{"compound": "intermetallic Pd₃Cu₂Zn", "space_group": "P-3m1", "method": "r2SCAN", "interband ε2 (0.5 eV)": 17, "interband ε2 (0.75 eV)": 20, "interband ε2 (1 eV)": 30, "interband ε2 (1.25 eV)": 32, "interband ε2 (1.5 eV)": 28, "interband ε2 (2 eV)": 20}
{"compound": "lead holmium indium bromide (PbHoInBr₆)", "space_group": "P-31c", "method": "r²SCAN+rVV10 shifted to the HSE06 gap", "remark": "4f levels left out", "onset of direct absorption at 1 per μm [eV]": 3.84, "computed onset above band gap [eV]": 0.05, "onset of direct absorption at 10 per μm [eV]": 4.05, "direct absorption at 589 nm [per μm]": 0.00, "efficiency of an ideal solar cell 0.5 μm thick by direct absorption [%]": 0.2}